formula	symmetry	system	theory	remark	electron work function [eV]
NiCr4(010) surface	Fmmm, No. 69	5.8 Å thick	r²SCAN	doubtful: the cells may be in different spin or electronic states, so their differences needn't come from the stated change	4.58